Computed values

wurtzite aluminum nitride, neutral N vacancy, 36-atom cell, Al-rich; r²SCAN+D3(BJ) (remark: doubtful: it includes the strain energy of another functional's geometry); formation enthalpy: 3.57 eV
2H graphite (carbon), free-standing 2D crystal, 3 layers; rev-vdW-DF2; average distance from each atom to its closest neighbor: 1.424 Å; geometric thickness (center to center of the outermost atoms): 6.646 Å; mean layer spacing: 3.323 Å
AlInO3 (space group No. 161); MACE-MPA-0+D3(BJ) (machine-learned potential); G_H: 95.71 GPa; Hill Young's modulus E_H: 242.5 GPa; elastic constant C11: 360.5 GPa; elastic constant C12: 156.6 GPa; elastic constant C13: 90.46 GPa; elastic constant C33: 228.6 GPa
ordered Mg0.25Zn0.75O (space group No. 156), (11-20) surface plane, 4.9 Å film; DFT-PBEsol; surface energy per unit area: 1.18 J m-2
sodium hexachloroniobate (space group No. 14); DFT (LDA); computed E_g^dir: 2.131 eV
Pb5S3SeTe (space group No. 160), (11-20) surface plane, 8.6 Å film; HSEsol; E_vac − E_CBM: 3.34 eV
TiAl2, (001) surface slab, about 12 Å thick, with Ge for the outermost Al; DFT-r2SCAN; N(E) within ~0.2 eV of E_F: 0.475 states/eV per atom
CdSbS2Br (space group C2/m), (010) surface, 3.9 Å film; r²SCAN+D3(BJ) (remark: doubtful: it includes the strain energy of another functional's geometry); surface energy per unit area: 0.29 J m-2
ruthenium, (0001) surface slab, about 13 Å thick, with Pt for the outermost Ru; DFT-PBEsol; WF: 5.57 eV
rutile tin dioxide (space group No. 136), (110) surface plane, 10.1 Å film; DFT-PBEsol; surface energy per unit area: 1.23 J m-2
Sn2AsBr (space group No. 31), free-standing 2D crystal, 2 layers; rev-vdW-DF2; valence band maximum below the vacuum level: 5.26 eV
PtPdSe2S2 (space group No. 7), free-standing 2D crystal, 1 layer; rev-vdW-DF2 (remark: doubtful); valence band maximum below the vacuum level: 5.88 eV